Calculated properties

| Crystal | Symmetry | Theory | Result |
|---|---|---|---|
| CrTaB4 | P6/mmm | r2SCAN | DOS(EF) (with SOC) 0.20 per eV per atom; cohesive energy with SOC 6.52 eV atom⁻¹ |
| CrSr3SbO7 | I4mm | r²SCAN + spin-orbit coupling | m_orb(Cr) for M ∥ c -0.023 Bohr magnetons; Cr orbital moment for magnetization along [110] -0.027 Bohr magnetons |